Task: estimate the a photovoltaic cell's simulation (drift-diffusion from r2SCAN and HSE06, with an input set by hand) result for Ga₄SnSb₂Te [I4̄2m, No. 121] (light: sun, lifetime: 1, gap: HSE06, bands: semilocal, shift: 0.08) (remark: with an input set by hand).
Answer: cell efficiency in sunlight 2.27 %, open-circuit voltage in sunlight 0.13 V, short-circuit current per watt in sunlight 397 mA/W and fill factor in sunlight 44 %

Q: What does a photovoltaic cell's simulation (drift-diffusion, with HSE06's gap and AMSET on r2SCAN's bands) give for orthorhombic LaGaO₃ [Pnma, No. 62]?
A: The cell efficiency in sunlight is 0 %.

Q: What does a photovoltaic cell's simulation (drift-diffusion, with HSE06's gap and AMSET on r2SCAN's bands) give for kesterite-type Cu₂ZnGeS₄?
A: The cell efficiency in sunlight is 15.44 %, the fill factor in sunlight is 84 %, the short-circuit current per watt in sunlight is 149 mA/W and the open-circuit voltage in sunlight is 1.24 V.

Q: What does a photovoltaic cell's simulation (drift-diffusion, with HSE06's gap and AMSET on r2SCAN's bands) give for chalcopyrite-type CuPN₂?
A: The cell efficiency in sunlight is 0.1 %, the fill factor in sunlight is 73 %, the short-circuit current per watt in sunlight is 1 mA/W and the open-circuit voltage in sunlight is 2.20 V.

Task: estimate the a photovoltaic cell's simulation (drift-diffusion, with G0W0's gap and AMSET on r2SCAN's bands) result for PbP2S6 [R3] (light: sun, lifetime: 1, gap: G0W0, bands: semilocal).
Answer: cell efficiency in sunlight 7.8 %, open-circuit voltage in sunlight 0.35 V, short-circuit current per watt in sunlight 346 mA/W and fill factor in sunlight 64 %

Task: estimate the a photovoltaic cell's simulation (drift-diffusion, with HSE06's gap and AMSET on r2SCAN's bands) result for Rb₂GeS₃ [C2/m, No. 12].
Answer: cell efficiency in sunlight 0.183 %, fill factor in sunlight 73 %, short-circuit current per watt in sunlight 1 mA/W and open-circuit voltage in sunlight 2.38 V

Task: estimate the a photovoltaic cell's simulation (drift-diffusion, with HSE06's gap and AMSET on r2SCAN's bands) result for Sb2TeSe2 [C2/m].
Answer: cell efficiency in sunlight 0.84 %, fill factor in sunlight 33 %, short-circuit current per watt in sunlight 428 mA/W and open-circuit voltage in sunlight 0.06 V

Task: estimate the a photovoltaic cell's simulation (drift-diffusion, with HSE06's gap and AMSET on r2SCAN's bands) result for GeSi₃ [P4̄m2, No. 115].
Answer: cell efficiency in sunlight 2.22 %, fill factor in sunlight 47 %, short-circuit current per watt in sunlight 336 mA/W and open-circuit voltage in sunlight 0.14 V